Computed values

r²SCAN+rVV10//rev-vdW-DF2 predicts that an adlayer of EtCp on Ni-terminated δ-Ni2Si(100) (axes b < a < c) (supercell area of 1.05 nm²) (remark: not checked against measurements) has a mean formation energy per adsorbate at 1.0 per nm², against CH4(g) and H2(g) of 6.09 eV, a mean formation energy per adsorbate at 1.9 per nm², against CH4(g) and H2(g) of 6.18 eV, a mean formation energy per adsorbate at 2.9 per nm², against CH4(g) and H2(g) of 6.76 eV, a mean formation energy per adsorbate at 3.8 per nm², against CH4(g) and H2(g) of 7.16 eV and a mean formation energy per adsorbate at 4.8 per nm², against CH4(g) and H2(g) of 7.61 eV.
optB88-vdW//rev-vdW-DF2 gives CH2CHCH2 on Mo(111) (supercell area of 1.2 nm²) a mean formation energy per adsorbate at 0.8 per nm², against CH4(g) and H2(g) of 1.60 eV, a mean formation energy per adsorbate at 1.7 per nm², against CH4(g) and H2(g) of 1.64 eV, a mean formation energy per adsorbate at 2.5 per nm², against CH4(g) and H2(g) of 1.63 eV, a mean formation energy per adsorbate at 3.3 per nm², against CH4(g) and H2(g) of 1.66 eV, a mean formation energy per adsorbate at 4.2 per nm², against CH4(g) and H2(g) of 1.73 eV and a mean formation energy per adsorbate at 5.0 per nm², against CH4(g) and H2(g) of 1.98 eV.
optB88-vdW//rev-vdW-DF2 predicts that the NH2 adlayer on the Si-terminated (10-11) surface of hexagonal MoSi2 (supercell area of 1.07 nm²) (remark: not checked against measurements; the surface itself rearranges; may be far too high, as forms that rebuild the surface were set aside) has a mean formation energy per adsorbate at 16.9 per nm², against NH3(g) and H2(g) of -0.19 eV.
RPBE//rev-vdW-DF2 predicts that a layer of adsorbed OH on the Si-terminated IrSi(011) slab (axes labelled so that b < a < c) (supercell area of 1.57 nm²) (remark: not checked against measurements; the surface itself rearranges; at best metastable in rev-vdW-DF2) has a mean formation energy per adsorbate at 12.7 per nm², against H2O(g) and H2(g) of -0.15 eV.
optB88-vdW//rev-vdW-DF2 predicts that an acetylacetonate adlayer on the Al/Sc-terminated Al3Sc(111) slab (1.16 nm² cell, acac: acetylacetonate) (remark: not checked against measurements; the surface itself rearranges) has a coverage-dependent average formation energy per adsorbate, θ = 3.4 nm⁻², relative to CH4, H2O and H2 in the gas phase of 2.96 eV.
rev-vdW-DF2 gives a layer of CHC adsorbed on the silicon-terminated (210) face of HfSi (indexed with b < c < a) (supercell area of 1.07 nm²) (remark: not checked against measurements) a mean formation energy per adsorbate at 0.9 per nm², against CH4(g) and H2(g) of 2.87 eV, a mean formation energy per adsorbate at 1.9 per nm², against CH4(g) and H2(g) of 2.89 eV, a mean formation energy per adsorbate at 2.8 per nm², against CH4(g) and H2(g) of 2.88 eV, a mean formation energy per adsorbate at 3.7 per nm², against CH4(g) and H2(g) of 2.90 eV, a mean formation energy per adsorbate at 4.7 per nm², against CH4(g) and H2(g) of 3.05 eV and a mean formation energy per adsorbate at 5.6 per nm², against CH4(g) and H2(g) of 3.12 eV.
rev-vdW-DF2 predicts that C2H5 on Pt(111) (supercell area of 1.29 nm²) has a mean formation energy per adsorbate at 0.8 per nm², against CH4(g) and H2(g) of 0.69 eV, a mean formation energy per adsorbate at 3.1 per nm², against CH4(g) and H2(g) of 0.72 eV, a mean formation energy per adsorbate at 3.9 per nm², against CH4(g) and H2(g) of 0.74 eV, a mean formation energy per adsorbate at 4.7 per nm², against CH4(g) and H2(g) of 0.76 eV, a mean formation energy per adsorbate at 5.4 per nm², against CH4(g) and H2(g) of 0.81 eV and a mean formation energy per adsorbate at 6.2 per nm², against CH4(g) and H2(g) of 0.95 eV.
optB88-vdW//rev-vdW-DF2 predicts that a layer of adsorbed CH on the Si-terminated PtSi(011) slab (axes labelled so that b < a < c) (supercell area of 1.58 nm²) (remark: not checked against measurements; the surface itself rearranges; lies above a mixture of thinner and denser layers in rev-vdW-DF2) has a mean formation energy per adsorbate at 2.5 per nm², against CH4(g) and H2(g) of 1.89 eV, a mean formation energy per adsorbate at 5.1 per nm², against CH4(g) and H2(g) of 1.85 eV and a mean formation energy per adsorbate at 8.9 per nm², against CH4(g) and H2(g) of 1.91 eV.